{"formula": "CaSF", "sg": "Cmce", "xc": "r2SCAN meta-GGA", "stiffness matrix element C11 [GPa]": 114, "stiffness matrix element C12 [GPa]": 40.4, "stiffness matrix element C13 [GPa]": 40.4, "stiffness matrix element C22 [GPa]": 120, "stiffness matrix element C23 [GPa]": 59.8, "stiffness matrix element C33 [GPa]": 122}
{"formula": "CaB9N", "sg": "R-3m, #166", "xc": "r2SCAN meta-GGA", "stiffness matrix element C11 [GPa]": 487, "stiffness matrix element C12 [GPa]": 105, "stiffness matrix element C13 [GPa]": 76.1, "stiffness matrix element C33 [GPa]": 428, "stiffness matrix element C44 [GPa]": 170, "stiffness matrix element C14 [GPa]": -46.3}
{"formula": "SiNCl", "sg": "Pca21, #29", "xc": "r2SCAN+rVV10", "stiffness matrix element C11 [GPa]": 148, "stiffness matrix element C12 [GPa]": 6.9, "stiffness matrix element C13 [GPa]": 22.3, "stiffness matrix element C22 [GPa]": 32.6, "stiffness matrix element C23 [GPa]": 8.4, "stiffness matrix element C33 [GPa]": 194}
{"formula": "MgTaNiIr", "sg": "F-43m, #216", "xc": "r2SCAN meta-GGA", "stiffness matrix element C11 [GPa]": 259, "stiffness matrix element C12 [GPa]": 171, "stiffness matrix element C44 [GPa]": 123}